Calculated properties

crystal & symmetry & functional & remark & result \\
\hline
CaIn2Sn2 & Cmcm & DFT-r2SCAN & - & R(450 nm) 80 %; R(550 nm) 79 %; R(633 nm) 81 %; R(650 nm) 81 % \\
MnZnLa2O6 & R-3, #148 & r2SCAN+U shifted to the HSE06 gap & - & E_onset (direct absorption, α = 1/μm) 3.60 eV; computed energy difference ΔE (absorption onset minus band gap) 0.01 eV; E_onset (direct absorption, α = 10/μm) 3.86 eV; absorption coefficient at 589 nm from direct transitions 0.00 per μm; theoretical maximum power conversion efficiency of a 0.5 μm thick solar cell from direct absorption 0.9 % \\
C20H12B2Br2 & P21/c, #14 & r2SCAN+rVV10 & - & electron density-of-states effective mass 9.7 m_0; effective density of states at the conduction band edge at 300 K 7.5e+20 per cm³; energy separation between the two lowest conduction bands 0.00 eV; effective mass of a hole (m*_h) 4.3 m_0; m*_DOS,h 5.2 m_0; N_v at 300 K 3e+20 per cm³ \\
CsGaSe3 & P21/c & r2SCAN+rVV10 & - & energy above the convex hull 5 meV/atom; cohesive energy 3.32 eV per atom; calculated density 4.60 g/cm^3 \\
SnFeLi2O4 & C2/c, #15 & r2SCAN+U & - & antiferromagnetic ordering temperature 6.8 K; mean-field estimate of the ordering temperature 10 K; Weiss temperature θ_W -15 K; bandwidth of the spin-wave dispersion 1.9 meV; fastest spin-wave speed 0.97 km/s; smallest spin wave velocity 0.24 km/s \\
SnGaSr2P & P21/m, #11 & r2SCAN+rVV10 & - & Fermi-level density of states 0.030 per eV per atom \\
AuCu4Ca2Ge3 & P-4m2, #115 & DFT-r2SCAN & - & cell volume per atom 17.6 Å³ per atom \\
SnIn4Ag3Sr2 & P-4m2, #115 & DFT-r2SCAN & - & bare Drude plasma energy 4.80 eV; minimum Drude plasma frequency over polarization directions 3.80 eV; position of the lowest plasmon resonance 10.82 eV; −Re(ε)/Im(ε) at a wavelength of 633 nm 0.23; opaque-surface solar absorptance α_sol 37 %; visible light transmittance of a 10 nm film 25 % \\
Zn3CaSi2 & C2/m, #12 & DFT-r2SCAN & - & shortest Si–Si distance 2.36 Å; closest Zn–Si contact distance 2.42 Å; closest Ca–Si contact distance 3.11 Å \\
Hf3ScAs4 & I4/mmm, #139 & DFT-r2SCAN & - & ρλ product along the least favorable axis 25.5 ×10⁻¹⁶ Ω m² \\
C12H14N4O3 & P-1, #2 & r2SCAN+rVV10 & - & hole effective mass at 8 degrees from the crystallographic c direction 10 m_0; hole effective mass m_h* at 14° from [100] 19 m_0 \\
IrRh2V3 & Ima2, #46 & DFT-r2SCAN & - & closest V–Rh contact distance 2.47 Å; closest V–Ir contact distance 2.53 Å; shortest V–V distance 2.56 Å \\
Sn2BaS5 & Pccn, #56 & r2SCAN + SOC & - & valence-band spin splitting Δ_v 0.00 meV; linear-in-k valence-band spin-splitting parameter 0.00 eV Å; spin splitting of the conduction band 0.00 meV; SOC-induced spin-splitting parameter α (conduction band) 0.00 eV Å \\
Zn6Ti5Mg & Immm, #71 & DFT-r2SCAN & - & Fermi-level density of states 0.40 per eV per atom \\
RuSrSbO6 & P312, #149 & DFT-r2SCAN & - & magnitude of the Ru quadrupole coupling constant 19.9 MHz; position of the highest-frequency peak in the ruthenium NQR spectrum 5.92 MHz; zz component of the Sb electric-field-gradient tensor in its principal axis system 4.40 ×10²¹ V/m²; quadrupole asymmetry parameter for antimony 0.07; magnitude of the Sb quadrupole coupling constant 57.8 MHz; position of the highest-frequency peak in the antimony NQR spectrum 17.3 MHz \\
Ga3Pt4MgBa2 & P-4m2, #115 & DFT-r2SCAN & - & interband contribution to ε_2 at 0.5 eV 68; interband contribution to ε_2 at 0.75 eV 49; interband contribution to ε_2 at 1 eV 31; interband contribution to ε_2 at 1.25 eV 23; interband contribution to ε_2 at 1.5 eV 16; interband contribution to ε_2 at 2 eV 15 \\
Ba3Pd4Al2 & C2/m & DFT-r2SCAN & - & zz component of the Al electric-field-gradient tensor in its principal axis system 2.68 ×10²¹ V/m²; quadrupole asymmetry parameter for aluminum 0.16; magnitude of the Al quadrupole coupling constant 9.50 MHz; position of the highest-frequency peak in the aluminum NQR spectrum 2.84 MHz \\
AgTeCl & C2/m, #12 & r2SCAN+rVV10 & - & ρλ product along the least favorable axis 140 ×10⁻¹⁶ Ω m² \\
KBr2F & P4/mmm & r2SCAN+rVV10 & - & magnitude of the Br quadrupole coupling constant 749 MHz; position of the highest-frequency peak in the bromine NQR spectrum 374 MHz; zz component of the F electric-field-gradient tensor in its principal axis system 7.13 ×10²¹ V/m²; quadrupole asymmetry parameter for fluorine 0.00 \\
Zn8PtRh2 & Immm, #71 & DFT-r2SCAN & - & hyperbolic window width 0.00 eV; average imaginary part of the interband relative permittivity (800–2500 nm) 37 \\
MgY6Se8 & Fm-3m, #225 & r2SCAN+rVV10 & - & mean net atomic charge of Y from Bader analysis 1.78 e; mean net atomic charge of Mg from Bader analysis 1.69 e; mean net atomic charge of Se from Bader analysis -1.55 e \\
Ni4CaB4 & P42/n, #86 & DFT-r2SCAN & metallic, and in good metals electrons carry most of the heat & bulk/shear modulus ratio 2.33; compressional wave velocity 7.22 km/s; transverse elastic wave velocity v_t 3.77 km/s; mean sound velocity v_m 4.22 km/s; characteristic Debye temperature Θ 576 K; minimal lattice thermal conductivity (k_min) 1.7 W/m-K \\
SnCdAg2Te3S & Cm, #8 & r2SCAN+rVV10 shifted to the HSE06 gap & - & n (E ∥ a, λ = 589 nm) 2.82; index of refraction for b-polarized light (589 nm) 2.98; index of refraction at 589 nm for light polarized perpendicular to the ab-plane 3.59 \\
Rh2HfLa & P4/mmm, #123 & DFT-r2SCAN & - & magnitude of the Hf quadrupole coupling constant 437 MHz; position of the highest-frequency peak in the hafnium NQR spectrum 93.7 MHz; zz component of the Rh electric-field-gradient tensor in its principal axis system -0.39 ×10²¹ V/m²; quadrupole asymmetry parameter for rhodium 0.00 \\
PtScSi2 & Cmcm, #63 & DFT-r2SCAN & - & scandium 3d density of states at the Fermi energy per eV per scandium atom 0.71; platinum 5d density of states at the Fermi energy per eV per platinum atom 0.16; silicon 3p density of states at the Fermi energy per eV per silicon atom 0.16 \\
Fe2CdRb3F9 & C2, #5 & r2SCAN+U shifted to the HSE06 gap & - & E_onset (direct absorption, α = 1/μm) 5.44 eV; computed energy difference ΔE (absorption onset minus band gap) 2.37 eV; E_onset (direct absorption, α = 10/μm) 6.40 eV; absorption coefficient at 589 nm from direct transitions 0.00 per μm; theoretical maximum power conversion efficiency of a 0.5 μm thick solar cell from direct absorption 0.0 % \\
Ba7Zr(BO3)6 & R-3 & DFT-r2SCAN & - & hole effective mass m_h* in the (001) plane 9.0 m_0; hole effective mass along c 5.3 m_0 \\
Ba2TiSe3S & Immm & r2SCAN+rVV10 & - & closest Ti–S contact distance 2.38 Å; closest Ti–Se contact distance 2.48 Å; closest Ba–Se contact distance 3.23 Å \\
RhNiYGe2 & P4/nmm, #129 & DFT-r2SCAN & - & electron occupation of the 4s subshell per germanium atom 1.4; band center ε_4s − E_F of occupied Ge states -9.34 eV; electron occupation of the 4p subshell per germanium atom 2.9; band center ε_4p − E_F of occupied Ge states -3.72 eV \\
MnBr2Cl2 & C2/c, #15 & r2SCAN+U+rVV10 & - & electron effective mass along [101] 0.20 m_0 \\
Sc2NbNi9 & P4/mmm & DFT-r2SCAN & - & enthalpy of formation -0.36 eV per atom \\
PaFeH6 & R-3m & DFT-r2SCAN & - & hole effective mass m_h* in the (001) plane 8.5 m_0; hole effective mass along c 8.3 m_0 \\